Computed values

crystal, system, functional, remark, magnitude of the difference between its faces' vacuum levels [eV]
a free-standing (101) film of 2 cation layers cut from tetragonal (P42/nmc) Hf0.5Zr0.5O2, "indexed on a 3.6 × 3.6 × 5.2 Å cell, Hf and Zr in alternate planes, with 4 × (O replaced by 2 F) on each face per 45 Å² cell", r2SCAN on r2SCAN+rVV10 geometries, "not checked against measurements; the film left that phase as it relaxed, and what it became depends on the search", 0.05